Calculated properties

crystal, symmetry, case, functional, remark, surface energy [J/m²]
Mn4Al2B4O12Te (100) surface, I-42m, -, r2SCAN+U, -, 1.36
LuScAl2O6 (001) surface, Pmc21, -, r2SCAN meta-GGA, -, 1.78
Cd3NiCr8S16 (111) surface, Cc, -, r2SCAN meta-GGA, may be polar, 0.99
FeCo4Ga3, P4/mmm, (103) surface, r2SCAN meta-GGA, -, 1.96
pyrochlore lutetium pyrogermanate (211) surface, -, -, r2SCAN meta-GGA, -, 2.22
Sc3RhO6 (21-34) surface, R-3, -, r2SCAN+rVV10, -, 1.74
MoReOs6 (0001) surface, P-6m2, -, r2SCAN meta-GGA, -, 3.05
WFe4SiB2 (101) surface, I4/mcm, -, r2SCAN meta-GGA, -, 2.66
BiCu3Fe4O12 (100) surface, Im-3, -, r2SCAN+U, -, 1.11
KAl3Si (100) surface, I4mm, -, r2SCAN meta-GGA, -, 0.63
alpha-NbO2, I41/a, (130) surface, r2SCAN meta-GGA, -, 1.25
Rb3SbTe4 (021) surface, Pnma, -, r2SCAN+rVV10, -, 0.27
W4H3 (211) surface, I-43d, -, r2SCAN meta-GGA, perhaps lowered by a distortion, 0.66
LiAlW2N4 (0001) surface, P-3m1, -, r2SCAN meta-GGA, -, 1.13
Sc2SbSe, Pmmn, (101) surface, r2SCAN meta-GGA, -, 0.86
LuCoC (102) surface, P42/mmc, -, DFT (PBEsol), -, 2.03
SrCr4N4 (130) surface, I4/m, -, r2SCAN meta-GGA, -, 1.37
C10H8 (naphthalene), P21/c, (20-1)-oriented surface, r2SCAN+rVV10, -, 0.12
TlBiSe2 (thallium bismuth selenide), P63/mmc, (10-12)-oriented surface, r2SCAN+rVV10, -, 0.43
Ca3InSbTe3 (110) surface, Pm-3m, -, r2SCAN+rVV10, -, 0.63
Nb2Fe (211) surface, I4/mmm, -, DFT (PBEsol), -, 2.64
spinel zinc thioaluminate (310) surface, -, -, r2SCAN meta-GGA, -, 0.71
TiMnFeGa (210) surface, F-43m, -, r2SCAN+rVV10, -, 2.20
Co9B, Cmcm, (010) surface, r2SCAN meta-GGA, -, 2.21
Lu2Fe3Ru (0001) surface, P63/mmc, -, r2SCAN meta-GGA, -, 2.03
Ni3Ge2 (10-11) surface, R-3m, spin-restricted, r2SCAN meta-GGA, -, 1.50
Sr3Lu2Fe2Nb2As2N6S, I4mm, (001) surface, r2SCAN meta-GGA, -, 0.54
Co2TiIn (110) surface, Fm-3m, -, r2SCAN meta-GGA, -, 1.96
Li5InO4, Pmmn, (110) surface, r2SCAN meta-GGA, -, 0.81
CuNOF4, Cc, (110) surface, r2SCAN+U, may be polar, 0.62
TaMn2Fe6 (01-12) surface, R-3, -, r2SCAN meta-GGA, -, 2.26
Nb2Mn3Be, R-3m, "(10-17) surface, no spin", DFT (PBEsol), -, 3.25